First-principles data

zircon-type HfSiO4 (biaxial ε∥ = +1%, (001) plane) was studied in MACE-MPA-0 (machine-learned potential), where its energy relative to the unstrained cell equals 2.517 meV/atom and its mean in-plane stress, positive in tension equals 3.546 GPa.

monoclinic Mg3 Se2 Sn3 Te4 (C2/m) (under uniaxial strain of +1% in the [001] direction) was studied in MACE-MPA-0 (machine-learned potential), where its energy relative to the unstrained cell equals 0.386 meV/atom and its uniaxial stress, positive in tension equals 0.437 GPa.

Within LDA, hexagonal Cr1 S1 (P6_3/mmc) (biaxial ε∥ = -1.2%, (0001) plane) is found to have an energy relative to the unstrained cell of 2.007 meV/atom and a mean in-plane stress, positive in tension of -1.553 GPa.

tetragonal Al4 Cu1 Nb5 (P4/mmm) (biaxial ε∥ = +1.6%, (110) plane) was studied in PET-OMat-S (machine-learned potential), where its energy relative to the unstrained cell equals 1.313 meV/atom and its mean in-plane stress, positive in tension equals 0.907 GPa.

orthorhombic Al5 Pd3 Ru3 Sn1 (Cmm2) (biaxial ε∥ = +0.5%, (001) plane) was studied in MACE-MPA-0 (machine-learned potential), where its energy relative to the unstrained cell equals 0.630 meV/atom and its mean in-plane stress, positive in tension equals 1.386 GPa.

Within SevenNet-l3i5 (machine-learned potential), Nb (Im-3m) (-3% uniaxial strain along [001], other dimensions held) is found to have an energy relative to the unstrained cell of 12.40 meV/atom and a uniaxial stress, positive in tension of -7.404 GPa.

Within PET-OMAD-S (machine-learned potential), monoclinic Al2 As2 In3 Sb3 (Cm) (biaxial ε∥ = -1%, (001) plane) is found to have an energy relative to the unstrained cell of 1.456 meV/atom and a mean in-plane stress, positive in tension of -0.785 GPa.

Within PET-OMat-S (machine-learned potential), orthorhombic Nb1 Ni1 (Pmma) (under uniaxial strain of +1.2% in the [001] direction) is found to have an energy relative to the unstrained cell of 1.525 meV/atom and a uniaxial stress, positive in tension of 2.803 GPa.

Within r²SCAN, rhombohedral Al2 In3 N2 P3 (R3m) (biaxial ε∥ = -2%, (0001) plane) is found to have an energy relative to the unstrained cell of 10.15 meV/atom and a mean in-plane stress, positive in tension of -4.224 GPa.

triclinic C2H7N3O2 (P-1) (biaxial ε∥ = +2.4%, (010) plane) was studied in rVV10, where its energy relative to the unstrained cell equals 0.785 meV/atom and its mean in-plane stress, positive in tension equals 0.578 GPa.

Within r²SCAN, fluorite-type AuIn2 (+3.6% [001]/[110] shear strain) (remark: doubtful) is found to have an energy relative to the unstrained cell of 1.097 meV/atom.

rutile TaO2 (-3.6% biaxial (110) strain at constant perpendicular cell length) was studied in PET-MAD-S 1.6 (machine-learned potential), where its energy relative to the unstrained cell equals 72.55 meV/atom and its mean in-plane stress, positive in tension equals -31.58 GPa.

Within r²SCAN, α-Bi2O3 (biaxial ε∥ = +1.5%, (001) plane) is found to have an energy relative to the unstrained cell of 2.122 meV/atom and a mean in-plane stress, positive in tension of 1.590 GPa.

pyrite-type PbO2 (under uniaxial strain of +2% in the [111] direction) was studied in LDA, where its energy relative to the unstrained cell equals 2.810 meV/atom and its uniaxial stress, positive in tension equals 3.823 GPa.

orthorhombic Ge4 Se5 Sn1 (Immm) (under uniaxial strain of +2% in the [001] direction) was studied in SOGGA11, where its energy relative to the unstrained cell equals 2.030 meV/atom and its uniaxial stress, positive in tension equals 1.536 GPa.

Within rev-vdW-DF2, monoclinic O5 Pd1 S2 (C2/c) (biaxial ε∥ = +1.2%, (010) plane) is found to have an energy relative to the unstrained cell of 0.048 meV/atom and a mean in-plane stress, positive in tension of 0.225 GPa.